Simulation summary

## an O vacancy with 2 N in place of 2 O beside it near the interface of amorphous SiO2 on amorphous InGaZnO4, 1.6 Å into the amorphous SiO2 from interface 1
HSE06 results
remark: one site in one model; a metastable level; includes a wider rearrangement of the stack; an unsure charge correction; this method missed its lab check
thermodynamic transition level ε(+6/+5) relative to the valence band maximum of amorphous InGaZnO4: 0.78 eV